compound	case	functional	remark	Arrhenius activation energy of the reaction from the adsorbed state (250 °C) [eV]	log10 of the prefactor of the reaction from the adsorbed state in s⁻¹ (250 °C)	log10 of the rate constant of the reaction from the adsorbed state in s⁻¹ (250 °C)	log10 of the reverse rate constant in s⁻¹ (250 °C)	log10 of the reaction probability per collision (250 °C)
amorphous SiO2 with 4.1 OH per 100 Å² of surface	reaction O-H* + HfCl4 → O-HfCl3* + HCl at a full inhibitor layer of trimethoxy(propyl)silane (bound by Si(nPr)(OMe)3 + H* → SiC5H13O2* + CH4O; 2.8 per nm²), less one molecule per cell,, 1.45 nm² cell, gas at 10 Pa	transition-state theory on r²SCAN+rVV10	not checked against measurements; an unconfirmed saddle; one patch of a glass that a learned potential made; the slab has a lower form; with estimated vibrations	0.45	13.1	8.8	10.5	0.0